Crystal & Symmetry & Method & Bulk modulus B [GPa] \\
\hline
HfZr2Al12C12 & P-31m & r²SCAN & 186 \\
CuVMoTeO8 & P-1 & r²SCAN & 32 \\